Simulation summary

crystal & system & functional & remark & quadrupole coupling C_Q of ⁷¹Ga [MHz] \\
\hline
a-InGaZnO$_4$ & Ga atom (bonded to 4 O; 3.91 Å from the defect) at interstitial H (charge -1; as a hydroxyl; nearest metals Ga at 2.4 Å, Ga at 2.4 Å, Zn at 2.6 Å, Zn at 3.1 Å and Zn at 3.1 Å) & LAK on r²SCAN geometries & such values missed their lab check; a learned potential made the glass; metals trap two of the electrons, and in HSE06 such forms are almost never as stable as charge +1; includes a lasting rearrangement of the glass & -14.9 \\